In6S7 (space group P21/m) by the study of doping limits (r2SCAN, against HSE06's band edges) → n-type doping limit (E_CBM − E_F) 0.60 eV
Cd4ZnO5 (space group R3m) by the study of doping limits (r2SCAN, against HSE06's band edges) → n-type doping limit (E_CBM − E_F) -2.11 eV, p-type pinning level E_pin − E_VBM 0.78 eV
ordered Cs0.125K0.875Si (space group P23) by the study of doping limits (r2SCAN+rVV10, against HSE06's band edges) → n-type doping limit (E_CBM − E_F) 0.04 eV
stannite CdAg2GeSe4 by the study of doping limits (r2SCAN+rVV10, against HSE06's band edges) → n-type doping limit (E_CBM − E_F) 0.15 eV, p-type pinning level E_pin − E_VBM 0.18 eV, higher of the two doping limits, each measured into the gap from its band edge 0.18 eV
ordered Hg0.75Cd0.25S (space group I-42m) by the study of doping limits (r2SCAN+rVV10, against HSE06's band edges) → n-type doping limit (E_CBM − E_F) -0.76 eV, p-type pinning level E_pin − E_VBM -0.09 eV, lower of the two doping limits, each measured into the gap from its band edge -0.76 eV
AlAg2BSe4 (space group I-4) by the study of doping limits (r2SCAN, against HSE06's band edges) → n-type doping limit (E_CBM − E_F) 1.35 eV
Cs3VO5 (space group P212121) by the study of doping limits (r2SCAN, against HSE06's band edges) → n-type doping limit (E_CBM − E_F) 3.03 eV
SnZnSbAs (space group Cc) by the study of doping limits (r2SCAN+rVV10, against HSE06's band edges) → n-type doping limit (E_CBM − E_F) -0.08 eV, p-type pinning level E_pin − E_VBM -0.40 eV
Al2AuAgO4 (space group P2/m) by the study of doping limits (r2SCAN, against HSE06's band edges) → n-type doping limit (E_CBM − E_F) 1.09 eV
Li2SrGeTe4 (space group I-42m) by the study of doping limits (r2SCAN+rVV10, against HSE06's band edges) → n-type doping limit (E_CBM − E_F) -0.22 eV
Sc4Au3AgO8 (space group P63/mmc) by the study of doping limits (r2SCAN, against HSE06's band edges) → n-type doping limit (E_CBM − E_F) 1.83 eV
ordered Sb2Se0.75S2.25 (space group P-1) by the study of doping limits (r2SCAN+rVV10, against HSE06's band edges) → n-type doping limit (E_CBM − E_F) 0.40 eV, p-type pinning level E_pin − E_VBM 0.26 eV